Computed values

## GaPt<sub>3</sub>, slab cut parallel to the (101) plane, around 9 angstroms thick, outermost platinum swapped out for cobalt
DFT (PBEsol) results
vacuum work function: 5.0 eV

## ZnTl<sub>2</sub>MgF<sub>6</sub> in P4/mmm, No. 123
PET-MAD-S 1.6 (machine-learned potential) results
formation energy per atom: -2.7 eV per atom

## ZnCu<sub>2</sub>I<sub>4</sub> in I-42m, No. 121, (101) surface plane, 10.6 Å thick layer
hybrid DFT (HSE06) results
ionization potential: 6.2 eV

## MnHgO<sub>3</sub> in R-3, No. 148
PBEsol+DMFT results
maximum PM-phase persistent d-shell moment: 2.931 Bohr magnetons
largest instantaneous d-shell magnetic moment: 3.132 Bohr magnetons

## FeMgPO<sub>5</sub> in P1, No. 1, neutral v<sub>Fe</sub> center, cell size N<sub>atoms</sub> = 32
r²SCAN-L results
total spin moment per cell: 4 Bohr magnetons
maximum atom-resolved spin moment: 3.046 Bohr magnetons

## LuPd2Au2 in C2/m
PET-OMat-S (machine-learned potential) results
compression modulus: 125 GPa

## GeCu<sub>2</sub>O<sub>4</sub> in C2/c, No. 15
rev-vdW-DF2 results
remark: doubtful
calculated largest gap near E<sub>F</sub>: 0.538 eV

## AlZr<sub>4</sub>C<sub>3</sub> in P6<sub>3</sub>/mmc, No. 194, neutral Zr<sub>i</sub> center, 48-atom supercell, elemental reference states
hybrid DFT (HSE06) results
remark: doubtful: it includes the strain energy of another functional's geometry
defect formation energy: 0.5 eV

## HgNa<sub>2</sub>Br<sub>4</sub> in Cmmm, No. 65, neutral Hg<sub>Na</sub> center, 28-atom supercell, elemental reference states
DFT (PBEsol) results
defect formation energy: 3.4 eV

## MgTiAu4 in P4/mmm, (110) surface, 7.2 Å film
DFT (r2SCAN) results
density of electronic states g(E) within roughly 0.2 eV on either side of the Fermi level: 0.773 states/eV per atom

## NbRu2Al in Fm-3m, Zn substituting for Ru, 1 in 16
DFT (r2SCAN) results
lattice parameter a: 6.160 Å
average distance from the impurity site to the 8 nearest atoms: 2.678 Å
relative change in volume per atom: 0.285 %

## PbCa in P4/mmm, No. 123, (110) surface plane, 15.1 Å thick layer
DFT (r2SCAN) results
vacuum work function: 3.0 eV

## Co<sub>6</sub>VMn<sub>2</sub>Ge<sub>3</sub> in Immm, No. 71
SevenNet-0 (machine-learned potential) results
remark: doubtful: the reference from which the result counts may be unsound
mixing enthalpy with respect to Fm-3m MnCo<sub>2</sub>Ge and Fm-3m VCo<sub>2</sub>Ge: -4.165 meV atom⁻¹

## AuBa<sub>2</sub>Se in Pmmn, No. 59
DFT (PBEsol) results
lattice parameter a: 4.551 Å
lattice constant b: 6.556 Å
cell length c: 9.418 Å
ρ: 6.507 g/cm^3
nearest-neighbor distance averaged over all atoms: 3.251 Å
shortest interatomic contact: 3.224 Å

## MoW<sub>4</sub>S<sub>6</sub>Te<sub>4</sub>, Br<sub>S</sub> center (site 2 of 6) in a sheet, on 1 of 18 sublattice sites
hybrid DFT (HSE06) results
remark: doubtful
calculated largest gap near E<sub>F</sub>: 1.024 eV
total spin moment per cell: 1 Bohr magnetons
maximum atom-resolved spin moment: 0.656 Bohr magnetons

## Sc<sub>2</sub>SSe<sub>2</sub> in Immm, No. 71, As<sub>Se</sub> center, 6.25% As-doped
hybrid DFT (HSE06) results
calculated largest gap near E<sub>F</sub>: 0.737 eV